Computed values

gaseous C3H6⁺, doublet, cation of: propene / ωB97X-D3(BJ) / length of the shortest C-H bond 1.086 Å / largest carbon–hydrogen bond length 1.105 Å / shortest C–C bond length 1.413 Å / d$_{max}$(C–C bond) 1.448 Å